{"compound": "glassy InGaZnO4", "system": "Zn atom (bonded to 4 O; 3.87 Å from the defect) at an O vacancy holding one H (charge -1; as H on metal; the missing O was bonded to 1 In, 1 Ga and 2 Zn; nearest metals Ga at 1.7 Å, Zn at 2.0 Å, Zn at 2.4 Å, In at 3.1 Å and Ga at 3.2 Å)", "method": "LAK on r2SCAN geometries", "remark": "such values missed their lab check; a learned potential made the glass; it may ionize in a larger cell; metals trap two of the electrons, and in HSE06 such forms are almost never as stable as charge +1", "nuclear quadrupole coupling constant C_Q of ⁶⁷Zn [MHz]": 21.7}
{"compound": "WSi2", "space_group": "I4/mmm, tetragonal", "system": "vacant silicon site at a stacking fault lying in the (110) plane, with a shift of 1/4[1-11]", "method": "PBEsol on r2SCAN geometries", "remark": "not checked against measurements", "segregation energy at the site closest to the fault plane (negative = bound) [eV]": -0.722}
{"compound": "neutral Rb atom interacting with a neutral Bi atom in vacuum", "system": "lowest electronic state found, positive if the Bi end is positive", "method": "scalar-relativistic r2SCAN", "dipole at 1.4 Å internuclear separation [D]": -6.35, "dipole at 1.5 Å internuclear separation [D]": -6.47, "dipole at 1.6 Å internuclear separation [D]": -6.53, "dipole at 1.8 Å internuclear separation [D]": -6.60, "dipole at 2 Å internuclear separation [D]": -6.75, "dipole at 2.2 Å internuclear separation [D]": -7.05}
{"compound": "short-circuited NbN(111)/Ga0.67Sc0.33N(0001)/NbN(111) capacitor with a wurtzite film and Nb-terminated electrodes", "system": "8 cation planes thick, ordered alloy with zigzag chains of the rarer cation, rock-salt NbN strained to fit the film, abrupt single-domain model", "method": "r2SCAN+rVV10", "remark": "this method missed its lab check; the electrode is strained by up to 6.2%; includes any change in the interface's bonding", "change in electron Schottky barrier height on polarization reversal (P away from minus toward the electrode) [eV]": 0.13, "thick-film-scaled ΔΦ_B for electrons (P away from electrode − P toward electrode) [eV]": 0.13, "λ_eff [Å]": 0.005}
{"compound": "reaction Al(CH3)(Cp)* → Al(CH3)* + (Cp)* on Al-terminated Al3Ta(110)", "method": "RPBE//rev-vdW-DF2", "remark": "the saddle has no imaginary mode on a rigid slab", "E_TS − E_IS, with the adsorbed reactant as initial state [eV]": 0.20}
{"compound": "neutral N atom interacting with a neutral Sc atom in vacuum", "system": "lowest electronic state found, spin-unrestricted", "method": "scalar-relativistic Hartree-Fock", "remark": "unlike r2SCAN's", "difference between the numbers of majority- and minority-spin electrons at 0.125 Å": 2, "difference between the numbers of majority- and minority-spin electrons at 0.15 Å": 2, "difference between the numbers of majority- and minority-spin electrons at 0.2 Å": 2, "difference between the numbers of majority- and minority-spin electrons at 0.25 Å": 2, "difference between the numbers of majority- and minority-spin electrons at 0.3 Å": 2, "difference between the numbers of majority- and minority-spin electrons at 0.35 Å": 2}
{"compound": "F-for-O substitution in amorphous In-Ga oxide with 1 In to every 5 Ga", "system": "at an O site originally bonded to Ga at 1.87 Å, Ga at 1.91 Å, Ga at 1.92 Å, Fermi level at the conduction band minimum, against ½F2 and ½O2", "method": "HISS", "remark": "a learned potential made the glass; not checked against measurements; one site in one model; includes a lasting rearrangement of the glass", "E_form, charge state +1 [eV]": -0.06, "E_form, charge state -1 [eV]": 0.62}
{"compound": "LaPt4Ge12", "space_group": "Im-3", "system": "r2SCAN structure", "method": "LAK", "ρ₀ × λ, isotropic constant electron mean free path [×10⁻¹⁶ Ω m²]": 17.2}
{"compound": "brookite cell of 8 TiO2 units with hafnium on 6 of its titanium sites", "system": "one quasi-random cell, stress-free", "method": "DFT-LDA", "remark": "the same calculation in r2SCAN+rVV10 missed its lab check; these methods wrongly put other TiO2 phases below rutile; the brookite cell's phonons weren't tested", "total energy with respect to the rutile phase [meV per formula unit]": -15.3}
{"compound": "Cl at the Cu/rock-salt TaN coincidence interface (Cu(111) ∥ TaN(111), Ta-terminated)", "system": "one solute atom per 0.72 nm², matched at 13:9 surface cells, rotated by 13.9°, TaN strained by -2.3% and -2.3%", "method": "DFT (PBEsol)", "remark": "not checked against measurements; an idealized interface, with no sites tried inside the TaN; the partner has distorted", "E_seg at the most favorable segregation site, relative to a substitutional site in bulk Cu (negative if bound) [eV]": -0.56}
{"compound": "reaction CN* → C* + N* on Si-terminated TiSi(210) (axes b < c < a)", "method": "harmonic transition-state theory on r2SCAN+rVV10//rev-vdW-DF2", "remark": "the same calculation in rev-vdW-DF2 missed its lab check on barriers; the surface itself rearranges", "log10(k_rev/s⁻¹) at 300 °C, per site at unit coverages": -1.9}
{"compound": "MgAl2O4 spinel", "space_group": "Fd-3m, cubic", "system": "interstitial nitrogen atom (N_i), with the pure elements as reservoirs", "method": "HSE06 hybrid DFT", "remark": "a lower state may be missing; not checked against measurements", "formation energy at the VBM for charge state -3 [eV]": 21.54}
{"compound": "Br⁺ fragment ion production via e⁻ + SiCl2BrI → SiCl2I + Br⁺ + 2e⁻ in the gas phase", "method": "r2SCAN-D4//ωB97X-D3(BJ)", "remark": "not checked against measurements", "thermochemical threshold at 0 K [eV]": 15.50}
{"compound": "the gas-phase reaction Sb(NEt2)3 → SbH(NEt2)2 + EtN=CHMe", "method": "PBE0-D3(BJ)", "remark": "not checked against measurements", "ΔH^‡(298 K), single step [kJ/mol]": 241.2, "Δ‡S (one step, 298 K, 1 bar) [J/(mol K)]": -7}
{"compound": "amorphous SiO2 with one OH group per six Si atoms (Si36O75H6 model)", "system": "one CO molecule", "method": "transition-state theory on rev-vdW-DF2 on r2SCAN+rVV10 geometries", "remark": "not checked against measurements; the glass is a bond-switching model; uncertain by an order of magnitude or more; a real film may be far more permeable; in some cells one of the path's saddles is unconfirmed, so the barrier may be too low, or what the saddle joins is unconfirmed, or the top is approximate, as no saddle converged", "base-10 logarithm of the dilute-gas permeability P in mol/(m s Pa) at 25 °C, median across 5 cells": -26.4, "base-10 logarithm of the dilute-gas permeability P in mol/(m s Pa) at 200 °C, median across 5 cells": -22.1, "base-10 logarithm of the dilute-gas permeability P in mol/(m s Pa) at 400 °C, median across 5 cells": -19.9}
{"compound": "O-vacancy defect with 2 added F near the interface of amorphous SiO2 on amorphous InGaZnO4, model 2", "system": "6.6 Å into the amorphous InGaZnO4 from interface 1", "method": "HSE06 hybrid DFT", "remark": "one site in one model; not checked against measurements", "binding energy of 2 F relative to free atoms (positive = bound), in charge state 0 before and after [eV]": 9.90, "total detachment energy of 2 F to free atoms, Fermi level at the conduction band edge of amorphous InGaZnO4 [eV]": 9.90}